{"formula": "C14H4S12", "sg": "P-1", "case": "at 4 GPa", "xc": "HSE06+D3(BJ)", "theoretical smallest direct gap [eV]": 1.582}
{"formula": "2H delafossite copper aluminum oxide", "case": "+1.5% biaxial strain in the (10-10) plane", "xc": "DFT-HSE06", "theoretical smallest direct gap [eV]": 3.970, "energy relative to the unstrained cell [meV/atom]": 6.313, "mean in-plane stress, positive in tension [GPa]": 6.856}
{"formula": "LaCN2Cl", "sg": "P2_1/m", "case": "-1.2% biaxial strain in the (001) plane", "xc": "revTPSS", "theoretical smallest direct gap [eV]": 3.723}
{"formula": "B2AsP", "sg": "P-4m2", "xc": "DFT (LDA)", "theoretical smallest direct gap [eV]": 0.761}